DFT results

* Ge5 Sn3 (space group P-43m): AM05 near-Fermi-level density of states (DOS, window half-width ≈ 0.4 eV) 0.078 states/eV per atom